Task: estimate the optB86b-vdW result for a stack of two identically oriented WSi₂N₄ monolayers in the AbBcBbA BcCaCcB arrangement (out-of-plane pressure of 2 GPa, stacking labeled bottom to top, anions in uppercase) (remark: not checked against measurements).
Answer: interlayer spacing d (between the facing atomic planes) 2.827 Å, Δφ (electrostatic potential in vacuum, above minus below) 206.3 mV, rigid-layer shear mode frequency 18.9 cm-1, rigid-layer breathing mode frequency 36.0 cm-1 and interlayer electrostatic potential difference (top minus bottom, averaged over each layer's atoms) 201.3 mV

Task: estimate the r²SCAN+rVV10 result for a bilayer of WSiGeN4 (N-Si-N-W-N-Ge-N from the bottom) on WSiGeN4 (N-Ge-N-W-N-Si-N from the bottom) in AbBcBbA BaAcAaB stacking (atomic planes listed from the bottom, A/B/C for anions and a/b/c for cations) (remark: not checked against measurements).
Answer: interlayer spacing d (between the facing atomic planes) 2.855 Å, rigid-layer shear mode frequency 21.8 cm-1 and rigid-layer breathing mode frequency 29.0 cm-1